Calculations on SO₂ adsorbed on the clean Co(0001) surface (coverage 1.19 per nm², intact) with vdW-DF2 yield a length of the shortest adsorbate-to-surface S-Co bond of 2.23 Å. Calculations on the aqueous cleavage of the Si-Ge bond of SiH2(GeH3)-GeH3 (a cluster model of SiGe) by water (helped by HF) (3 further explicit waters, etchant at 1 mol/L, direct path with no adduct) with PBE0-D3(BJ)/SMD//B3LYP-D4 (remark: this method missed its lab check) yield a ΔG_RC relative to isolated reactants (T = 25 °C) of 25.3 kJ/mol, a Gibbs free energy of the first transition state (Si–O formation, Si–Ge cleavage and H transfer) relative to the separated reactants at 25 °C of 122.5 kJ/mol, a ΔG(INT) relative to isolated reactants (bond cleaved, new group on central atom, T = 25 °C) of 117.6 kJ/mol, a ΔG(TS2, 4 H transfers) vs. separated reactants at 25 °C of 112.6 kJ/mol and a relative free energy of the product complex (PC) at 25 °C, with the sum of the isolated reactants set to zero of -7.5 kJ/mol. Calculations on SiF4 adsorbed on Si-terminated C49-TiSi2(021) (axes a < c < b) with r2SCAN+rVV10//rev-vdW-DF2 (remark: the same calculation in rev-vdW-DF2 missed its lab check on binding energies) yield an adsorption free energy in the harmonic approximation at 200 °C and 10 Pa of 0.85 eV, an adsorption free energy in the harmonic approximation at 300 °C and 10 Pa of 1.06 eV and an adsorption free energy in the harmonic approximation at 400 °C and 10 Pa of 1.26 eV. Calculations on gaseous SnOF2 (name: difluorooxotin) with ωB97X-D3(BJ) yield a zero-point vibrational energy of 0.166 eV. With r2SCAN on r2SCAN+rVV10 geometries, we obtain for the adsorbed product of the step O-H* + Hf(OiPr)4 → O-Hf(OiPr)3* + iPrOH on hydroxylated monoclinic HfO2(-111), with 2.3 terminal OH and 2.3 bridging OH per nm² (coverage 0.76 per nm²) (remark: the product may have lower forms) a change in vacuum level on adsorption (after minus before) of -0.80 eV. With r2SCAN+rVV10 on rescaled rev-vdW-DF2 geometries, we obtain for one S atom in Pt(111) (substitutional site, top surface layer) (S relaxes off the site) (remark: the same calculation in rev-vdW-DF2 missed its lab check on pure metals; metastable, as the impurity lies lower away from the site) a S_Pt defect formation energy with chemical potentials from gas-phase H₂S minus H₂ for S and the elemental solid for Pt of -0.52 eV and an energy of segregation from the corresponding site 4.6 Å deep to this site (negative if favorable) of -1.48 eV. Calculations on anatase TiO2 with 1 Be for Ti and 2 interstitial H in 16 formula units (lowest arrangement found, stress-free, space group P1, the ideal anatase cell's axes a ≤ b, single domain at 0 K and fixed strain) with DFT-LDA (remark: the same calculation in r2SCAN+rVV10 missed its lab check) yield a mean static relative permittivity of 41.1, a static relative permittivity along the a axis of 45.7, a static relative permittivity along the b axis of 52.5 and a static relative permittivity along the c axis of 25.2. Calculations on a free-standing cubic (P4̄3m) ZrO₂(111) slab with 5 cation layers (with 2 H2O taken up on each face per 45 Å² cell) with r2SCAN on r2SCAN+rVV10 geometries (remark: the same calculation in r2SCAN+rVV10 missed its lab check; the film left that phase as it relaxed, and what it became depends on the search; the bare film was held to its symmetry) yield an adsorption energy per H₂O relative to the bare film (negative if favorable) of -1.386 eV. With ωB97X-D3(BJ), we obtain for the transition state of the gas-phase reaction CH3C(O)OH + Si(OCH3)(OSiH3)3 → CH3OH + Si(OSiH3)3(OC(O)(CH3)) (singlet path; second reactant: a molecular model of a methoxy group; surface modeled: silica) a magnitude of the imaginary vibrational frequency of 54 1/cm and a q_Hirshfeld (first reactant fragment) of 0.05 e. With r2SCAN+rVV10, we obtain for the reaction I(g) → I(surface) on Ir(111) + 1.3 I/nm² (adsorbed on the bare surface) (0.76 nm² cell) (remark: this method missed its lab check) an average reaction energy from zero to this coverage of -3.33 eV. Calculations on interstitial B at the (112)[1-10] symmetric tilt grain boundary in C11b MoSi2 (1.22 solute atoms per nm²) with LAK + Landauer transport (remark: the same calculation in r2SCAN missed its lab check on pure metals' clean boundaries; may not be converged; sensitive to the cell, as the crystal has few channels) yield a change in specific resistance relative to the clean grain boundary of -1.5 fΩ m², an area-specific resistance of 14.9 fΩ m², a mean reflection coefficient for electrons of 63.3 % and an area-normalized Landauer conductance of 0.04261 ×10¹⁵ S/m². With DD-PBE0 on HSE06 geometries, we obtain for a substitutional O impurity at the N site adjacent to H at an interstitial site in w-aluminum nitride (charge +1, spin 1/2, about Cs symmetry, nucleus: Al with 4 N at 1.88 to 1.90 Å, 3.96 Å from the atom with the most spin, mean of 2 alike) (remark: this charge is never the stable one; the isotropic part lacks core polarization) a ²⁷Al isotropic hyperfine coupling constant of 27.4 MHz and a b(²⁷Al) = (A_∥ − A_iso)/2 of 3.19 MHz. With hybrid DFT (HSE06), we obtain for one N atom replacing one O atom in amorphous In-Zn oxide (In:Zn atomic ratio 5:1) (at an O site originally bonded to Zn at 1.87 Å, Zn at 1.91 Å, In at 2.03 Å, Fermi level at the conduction band minimum, against ½N2 and ½O2) (remark: a learned potential made the glass; not checked against measurements, and a related check on crystals missed; a single hole may be bound too weakly; one site in one model) an energy required to form the defect in charge state 0 of 4.54 eV. With rev-vdW-DF2, we obtain for BH₃* dissociation to BH₂* + H* at the (111) surface of rhodium (remark: not checked against measurements) a reaction energy relative to isolated adsorbed species, without coadsorbate interactions of -0.12 eV. Calculations on the reaction B(NH₂)⁺(g) → B⁺(g) + NH₂(g) with ωB97M-V//ωB97X-D3(BJ) (remark: not checked against measurements) yield a dissociation energy at 0 K of 4.91 eV. Calculations on O on an outer site of N in free-standing monolayer MoSi2N4 with rev-vdW-DF2 yield a preferred charge state when the Fermi level lies at the middle of the band gap of 1 e. With r2SCAN-D4//PBE0-D3(BJ), we obtain for the gas-phase reaction TaCl4(OSiH3) → TaCl4 + OSiH3 (remark: not checked against measurements) a reaction enthalpy for bond cleavage at 298 K of 440.2 kJ/mol. Calculations on the gas-phase dissociative electron attachment e⁻ + ReO2(NMe2) → ReO2 + NMe2⁻ with B2GP-PLYP-D3(BJ)//ωB97X-D3(BJ) (remark: not checked against measurements) yield a minimum energy thermochemically required for the reaction at 0 K of 4.27 eV. Calculations on the reaction Ni(iPr-amd)2* + H* → Ni(iPr-amd)* + HiPr-amd* on Ni-terminated δ-Ni2Si(100) (axes b < a < c) (HiPr-amd: N,N'-diisopropylacetamidine, iPr-amd: N,N'-diisopropylacetamidinate) with RPBE//rev-vdW-DF2 (remark: this method puts whole depositions too far uphill) yield a reaction energy relative to isolated adsorbed species, without coadsorbate interactions of -1.98 eV. Calculations on gaseous GaCl(StBu) (name: (tert-butanethiolato)chlorogallium) with ωB97M-V//ωB97X-D3(BJ) (remark: not checked against measurements) yield an adiabatic ionization energy of 6.99 eV. Calculations on gaseous GaH3(py)⁻ (doublet, anion of: trihydrido(pyridine)gallium) with ωB97X-D3(BJ) yield a zero-point vibrational energy of 2.913 eV. Calculations on the gas-phase dissociative electron attachment e⁻ + nPrCHO → CH2CHO + C2H5⁻ (parent molecule: butanal) with ωB97M-V//ωB97X-D3(BJ) (remark: not checked against measurements) yield a minimum energy thermochemically required for the reaction at 0 K of 3.70 eV. Calculations on Ru(C2H5)Cp(CO)2 adsorbed on Ru(0001) precovered with 5.0 C2H5 per nm² (1.59 nm² cell) with optB88-vdW//rev-vdW-DF2 (remark: the same calculation in rev-vdW-DF2 missed its lab check on clean surfaces; the layer rearranges into a higher form than its reference, and a lower one may exist; the search may have missed a lower arrangement of the layer) yield an adsorption energy ΔE_ads (exothermic negative) of -1.37 eV. Calculations on Ru substituting for Al at the Σ5 (210)[001] symmetric tilt grain boundary in L12 Al3Sc (2.68 solute atoms per nm²) with PBEsol + Landauer transport (remark: the same calculation in r2SCAN missed its lab check on pure metals' clean boundaries; may not be converged) yield a change in specific resistance relative to the clean grain boundary of 0.99 fΩ m², an area-specific resistance of 2.47 fΩ m², a mean reflection coefficient for electrons of 58.9 % and an area-normalized Landauer conductance of 0.2380 ×10¹⁵ S/m².